DFT-r2SCAN run on Zn2BaSb2(11-20) slab (P-3m1, trigonal), 4.5 Å thick film finished: mean nearest-neighbour (NN) spacing = 2.790 Å, film thickness t from the outermost nuclear positions = 2.535 Å, minimum nearest-neighbour distance = 2.623 Å
DFT-r2SCAN run on VNiO4(001) slab (C2/m, monoclinic), 18.0 Å thick film finished: mean nearest-neighbour (NN) spacing = 1.759 Å, film thickness t from the outermost nuclear positions = 16.82 Å, minimum nearest-neighbour distance = 1.620 Å